K3BiP2S8 (space group P2_12_12_1) was studied in r2SCAN+rVV10, where its a-axis hole effective mass equals 0.50 m_0 and its hole effective mass along b equals 6.7 m_0.